Simulation summary

## bixbyite In2O3 (Ia-3), N on O's site next to Si on In's site, charge 0, C1 symmetry, local vibrational mode: the 3rd highest of 7 found about its light atoms
r2SCAN results
remark: the structure may be metastable in r2SCAN
fractional contribution of a nearby oxygen atom to the kinetic energy of the mode (greater of 2 such contributions): 0.27
proportion of the vibrational mode's kinetic energy localised on the silicon of the defect: 0.23
fraction of the mode's kinetic energy on a nearby O atom (smaller contribution of 2 such atoms): 0.12
fractional contribution to the mode's kinetic energy from the larger contributor of 2 oxygen atoms 1.72 Å from the defect's silicon: 0.10
mode kinetic energy fraction on O at 1.72 Å from the defect Si atom (lower value of 2 such neighbors): 0.07
mode kinetic energy fraction on O at 1.71 Å from the defect's Si: 0.05

## the reaction cyclo[CH(SiI2)CHCHCHCH]* → cyclo[CH(SiI)CHCHCHCH]* + I* on Si-terminated TiSi(210) (axes b < c < a)
harmonic transition-state theory on RPBE//rev-vdW-DF2 results
decadic logarithm of the forward rate coefficient in s⁻¹ at 200 °C: 12.1
decadic logarithm of the forward rate coefficient in s⁻¹ at 300 °C: 12.1
decadic logarithm of the forward rate coefficient in s⁻¹ at 400 °C: 12.2
base-10 logarithm of the per-site reverse rate constant in s⁻¹ at 300 °C and unit coverages: 8.3

## OH-terminated amorphous SiO2 (4.1 OH nm⁻²), etch step (*O)2Si(OH)2 + H2O(g) → (*O)Si(OH)3 + *OH (H2O breaking the Si-O back bond, with a neighbouring group of the surface as the proton's relay; once the site has reacted with 1 H2O), at the Si that starts bonded to O at 1.62, O at 1.63, O at 1.63 and O at 1.64 Å, whose 1.64 Å bond breaks, 1.45 nm² cell
HSE06-D3(BJ)//r2SCAN+rVV10 with a ωB97M-V cluster correction results
remark: not checked against measurements; one patch of a glass that a learned potential made; one site of one small amorphous model; the surface is metastable, as it has a lower form
reactant adsorption energy (negative if bound): -0.73 eV
E_rxn (product minus isolated reactants): -0.20 eV

## H-terminated Ge(110) (one H per surface Ge atom), etch step (*Ge)(*GeH)2GeCl + HCl(g) → (*Ge)(*GeH)GeCl2 + *GeH2 (HCl breaking the Ge-Ge chain bond), 1.36 nm² cell
RPBE//r2SCAN+rVV10 results
remark: not checked against measurements
E_rxn (product minus isolated reactants): 1.66 eV

## amorphous Ga-Zn oxide (Ga:Zn = 1:2), Zn atom (bonded to 4 O; 2.84 Å from the defect) at interstitial H (charge -1; as H on metal; nearest metals Zn at 1.6 Å, Zn at 1.8 Å, Zn at 2.8 Å, Zn at 3.2 Å and Ga at 3.3 Å)
r2SCAN results
remark: not checked against measurements; a learned potential made the glass; usually not the lowest form at this charge; includes a lasting rearrangement of the glass; without the cell's charged background, about 0.2 eV higher per unit of positive charge; with the core hole its sign may differ
initial-state Zn 1s core-level binding energy shift relative to the Zn average in the defect-free film: 0.23 eV
initial-state ΔBE(Zn 1s) vs. the same atom without the defect: 0.12 eV

## AlAs, chromium in an interstitial position
HSE06 results
Cr–As nearest-neighbour bond length for charge +2: 2.48 angstrom

## MgO (Fm-3m), S on O's site, net spin 1 μB at charge +1 and 0 μB at charge 0
HSE06 results
remark: such values missed their lab check
Franck–Condon relaxation energy in charge state +1 after a vertical transition from charge state 0: 0.84 eV
mean number of phonons emitted (Huang–Rhys factor) on relaxing in charge state +1 from the charge 0 geometry: 13
effective mode energy in charge state +1, one-dimensional +1/0 configuration coordinate: 51 meV
Franck–Condon relaxation energy in charge state 0 after a vertical transition from charge state +1: 1.00 eV
mean number of phonons emitted (Huang–Rhys factor) on relaxing in charge state 0 from the charge +1 geometry: 15
effective mode energy in charge state 0, one-dimensional +1/0 configuration coordinate: 58 meV

## hydrogenated silicon nitride glass (SiN:H, H atomic fraction 20%) represented by Si44N62H26, reaction Si-H + CH3OH → Si-OCH3 + H2 of one molecule with one Si-H bond, at one 1.47 Å bond picked for a low transition state, with the attacked Si bonded to 1 H and 3 N, and the leaving H to 1 Si
r2SCAN+rVV10 results
remark: not checked against measurements; the glass is a bond-switching model
energy of the pre-reaction complex relative to the gas-phase molecule and the bare glass: -0.93 eV

## (Sc, Nb) co-doped monoclinic Hf0.5Zr0.5O2 (P21/c) with 12.5% Sc and 12.5% Nb on the cation sites, stress-free, one quasi-random Hf12Zr12Sc4Nb4O64 cell
r2SCAN+rVV10 results
remark: not checked against measurements
direction-averaged optical permittivity: 4.93

## amorphous Si3N4 with 4.3 NH2 and 4.3 NH per nm², Mo(CO)6 adsorbed on a full inhibitor layer of acetic acid (bound by AcOH + NH2* → C2H3O2* + NH3; 4.3 per nm²), 1.16 nm² cell
transition-state theory on HSE06-D3(BJ)//r2SCAN+rVV10 results
remark: not checked against measurements; one patch of a glass that a learned potential made; the slab has a lower form; with estimated vibrations
activation energy for molecular desorption from the Arrhenius equation at 250 °C: 0.53 eV
log10 k_des (k_des in s⁻¹) for desorption of the intact molecule at 150 °C: 10.1
log10 k_des (k_des in s⁻¹) for desorption of the intact molecule at 250 °C: 11.3
log10 k_des (k_des in s⁻¹) for desorption of the intact molecule at 350 °C: 12.1

## gas-phase dissociation Ta(NtBu)(OH)3⁺ → Ta(NtBu)(OH)2⁺ + OH
ωB97M-V//ωB97X-D3(BJ) results
remark: not checked against measurements
ΔE of dissociation at 0 K: 4.29 eV

## F on O's site in amorphous In-Ga-Zn oxide (In:Ga:Zn = 10:1:1), at an O site originally bonded to In at 2.07 Å, In at 2.10 Å, In at 2.16 Å
HSE06 results
remark: a learned potential made the glass; not checked against measurements; one site in one model
reaction energy ΔE for V_O (charge 0) + ½F2 → filled site (charge +1) with E_F at the conduction band minimum (negative if favourable): -4.86 eV
reaction energy ΔE for V_O (charge +2) + ½F2 → filled site (charge +1) with E_F at the conduction band minimum (negative if favourable): -4.20 eV

## low-density non-crystalline InGaZnO4 (mass density 5.24 g/cm³), Zn atom (bonded to 4 O at 1.91 to 2.01 Å), defect-free, quenched sample 7
LAK on r2SCAN geometries results
remark: such values missed their lab check; a learned potential made the glass
QCC C_Q for Zn-67: 29.1 MHz

## surface reaction C2H5* → C2H4* + H* on the Al-terminated γ-TiAl(110) surface
harmonic transition-state theory on RPBE//rev-vdW-DF2 results
decadic logarithm of the forward rate coefficient in s⁻¹ at 200 °C: 1.2
decadic logarithm of the forward rate coefficient in s⁻¹ at 300 °C: 3.1
decadic logarithm of the forward rate coefficient in s⁻¹ at 400 °C: 4.5
base-10 logarithm of the per-site reverse rate constant in s⁻¹ at 300 °C and unit coverages: 10.6

## hexagonal MoP (#187), freestanding 1.12 nm (10-10) film, 8 atomic layers, unlike faces with the top one P-terminated, with 9.7 F atoms/nm² adsorbed in an ordered layer on the top face
r2SCAN results
adsorption height of F relative to the highest film atom: 1.59 angstrom
shortest F(ads)–P interatomic distance: 1.59 angstrom

## product adduct in the gas-phase ligand-exchange reaction of ZrF4 with AlH3 to give ZrHF3 and AlH2F, singlet
ωB97M-V//ωB97X-D3(BJ) results
remark: not checked against measurements
relative enthalpy at 298 K (vs. separated reactants): -111.2 kJ/mol

## gaseous TaOF, name: fluorooxotantalum
PBE0-D3(BJ)//ωB97X-D3(BJ) results
S–T gap E_triplet − E_singlet (without ZPVE): 0.14 eV

## substitutional Mo at a site 1.5 Å below the W(100) surface
RPBE on rescaled rev-vdW-DF2 geometries results
remark: the same calculation in rev-vdW-DF2 missed its lab check on pure metals
Mo_W defect formation energy with chemical potentials from solid Mo and solid W: -0.04 eV
E_segr from a like site at 4.6 Å depth to this site (negative if exothermic): 0.00 eV

## HCO(a) → CO(a) + H(a) on the Al-terminated (001) face of θ-CuAl2
harmonic transition-state theory on optB88-vdW//rev-vdW-DF2 results
remark: the same calculation in rev-vdW-DF2 missed its lab check on barriers
decadic logarithm of the forward rate coefficient in s⁻¹ at 200 °C: -1.8
decadic logarithm of the forward rate coefficient in s⁻¹ at 300 °C: 1.0
decadic logarithm of the forward rate coefficient in s⁻¹ at 400 °C: 3.1
base-10 logarithm of the per-site reverse rate constant in s⁻¹ at 300 °C and unit coverages: 10.4

## acetylacetone enol adsorbed on a bare Cu(111) slab, coverage 1.14 per nm², intact
r2SCAN+rVV10 results
surface deformation energy: 0.04 eV
distortion energy of the adsorbate, E_dist,ads: 0.04 eV
E_int between the deformed adsorbate and surface: -0.87 eV
adsorption energy contribution from nonlocal vdW correlation: -0.50 eV

## complex of substitutional Sn_B and a neighboring H adatom in an isolated h-BN monolayer
HSE06 results
q at E_F = E_VBM + E_g/2: 0.00 e
maximum stable charge state: 0.00 e
lower limit of the stable charge-state range: -1 e

## the reaction CNH* → CN* + H* on Ru(10-15)
rev-vdW-DF2 results
TS N···H distance (bond cleavage): 1.46 angstrom
transition-state imaginary-mode wavenumber with immobile slab atoms, sign dropped: 1204 cm-1
net charge on the adsorbate at the saddle point (Bader partitioning): -0.87 e
ZPE correction to the forward barrier: -0.17 eV

## gas-phase dissociative ionization e⁻ + HfCl(NMe2)2 → HfCl(NMe2) + NMe2⁺ + 2 e⁻
B2GP-PLYP-D3(BJ)//ωB97X-D3(BJ) results
remark: not checked against measurements; the spin-orbit correction may lower a closed shell slightly too much; a ground state's spin is unsure; the ion is taken intact, though it has a lower isomer
E_th (thermochemical, 0 K): 12.75 eV

## Pca2₁ ZrO2 with Al on 6.25% and W on 3.12% of the cation sites, stress-free, one quasi-random Zr29Al2WO64 cell, single domain, axis 1 the long one and 3 along the polarization as counted from fluorite
LDA results
remark: not checked against measurements
e33 piezoelectric coefficient: -2.07 C/m2
e31 piezoelectric coefficient: -1.89 C/m2
e32 piezoelectric coefficient: -2.03 C/m2
e15 piezoelectric coefficient: -0.29 C/m2
e24 piezoelectric coefficient: 0.90 C/m2

## gas-phase dissociation Hf(OtBu)3 → Hf(OtBu)2 + OtBu
PBE0-D3(BJ)//ωB97X-D3(BJ) results
remark: not checked against measurements
dissociation energy at 0 K: 4.97 eV

## a single Cu adatom on Ta(110) with Mo in a quarter of its top layer
RPBE results
remark: the same calculation in r2SCAN+rVV10 missed its lab check on metal adatoms; the added element's arrangement is assumed
atomic adsorption energy with respect to the isolated atom (negative means binding): -3.176 eV

## adsorbate-free TiN(100) paired with non-crystalline SiO2 bearing 4.1 OH per square nanometre, initial uptake of isopropoxodimethylaluminium with no inhibitor, precursor at 10 Pa
transition-state theory on r2SCAN+rVV10 (no better than guessing on published processes) results
remark: this method missed its lab check on sticking probabilities; first steps on ideal surfaces, not a film's selectivity; one patch of a glass that a learned potential made; the reference surface relaxed to a lower form; the slab has a lower form; this approach missed its lab check on selectivity; uptake on SiO2 may be too high; uptake on TiN(100) may be too high
log₁₀ of the uptake-rate ratio of TiN(100) to SiO2 at 150 °C: 0.0
log₁₀ of the uptake-rate ratio of TiN(100) to SiO2 at 250 °C: 0.0
log₁₀ of the uptake-rate ratio of TiN(100) to SiO2 at 350 °C: 0.0

## Si(111) with one H on each top Si atom, etch step (*Si)GeH(OH)2 → *SiH + Ge(OH)2(g) (Ge(OH)2 leaving), 1.15 nm² cell
rev-vdW-DF2//r2SCAN+rVV10 results
remark: not checked against measurements
reaction energy excluding product desorption: 0.28 eV

## amorphous In-Ga-O with In:Ga = 1:2, Ga atom (bonded to 5 O at 1.86 to 2.03 Å), defect-free, quenched sample 2
LAK on r2SCAN geometries results
remark: such values missed their lab check; a learned potential made the glass
quadrupole interaction constant C_Q of the ⁷¹Ga nucleus: -8.0 MHz

## monoclinic Nb2Se (#12), r2SCAN structure, axes b < c < a
r2SCAN + Boltzmann transport with a constant mean free path results
remark: this method missed its lab check
directional mean of the ordinary Hall coefficient for ω_cτ ≪ 1 at 295 K (R_H < 0 for electrons): -6.27 ×10⁻¹⁰ m³/C

## cadmium-doped wurtzite ZnO (4.17% of cation sites), stress-free, one quasi-random Zn46Cd2O48 cell
HSE06 results
remark: the same calculation in r2SCAN+rVV10 missed its lab check
ε_∞ perpendicular to c: 3.76
electronic contribution-only relative permittivity ε_∞,33, 3 ∥ c: 3.82

## gaseous CuO, name: copper monoxide
B2GP-PLYP-D3(BJ)//ωB97X-D3(BJ) results
remark: not checked against measurements; lacks the spin-orbit correction
vertical first electron affinity: 1.88 eV